Simulation summary

Hf$_{5}$C$_{4}$P (No. 71) by PBEsol => ΔE$_{f}$ -0.98 eV per atom
hexagonal nickel nitride, uniaxial [1$\bar{1}$00] strain of +0.5% by r2SCAN => volume per atom 9.6 Å3/atom
MgLa$_{2}$SiO$_{6}$ (No. 148) by PBEsol => elastic modulus C$_{13}$ 101.4 GPa, elastic modulus C$_{33}$ 352.7 GPa, elastic modulus C$_{44}$ 85.94 GPa, Hill-averaged Poisson ratio 0.350, aggregate compressional wave velocity V$_{P}$ 6.295 km/s, transverse acoustic velocity v$_{T}$ in polycrystalline form 3.020 km/s
U2Mo (I4/mmm) by r2SCAN => volume per atom 18.7 Å3/atom
Sb3Cl14Br (I4/m) by r2SCAN => volume per atom 30.0 Å3/atom
GaBN$_{2}$ (No. 160) by GW (G0W0 from PBEsol) => calculated bandgap energy 4.09 eV
InAl$_{3}$Sb$_{3}$As (No. 156) by HSE06 => volume per atom 29.0 Å3/atom
InCuTiCl6 (P312) by PBEsol (remark: doubtful: the cell is unstable against strain in DFT) => elastic modulus C$_{11}$ 37.63 GPa, elastic modulus C$_{12}$ 28.50 GPa, elastic modulus C$_{13}$ 14.91 GPa, elastic modulus C$_{33}$ 16.72 GPa, elastic modulus C$_{44}$ 4.47 GPa
KReBr$_{6}$ (No. 148), biaxially strained by -1% in the (0001) plane by OFR2 => magnetization M 0.25 μB per atom
LiHfRhSn (No. 216) by M06-SX (remark: doubtful) => electron effective mass m* 1.99 m_e
La$_{2}$Ir$_{4}$GeSn$_{3}$ (No. 115) by PBEsol => density of electronic states g(E) within roughly 0.2 eV on either side of the Fermi level 0.583 states/eV per atom
C$_{6}$H$_{16}$ClN (No. 159), at a pressure of 1 GPa by CHGNet 0.3.0+D3(BJ) (machine-learned potential) (remark: without LO-TO splitting) => top zone-centre optical mode 2994 cm^-1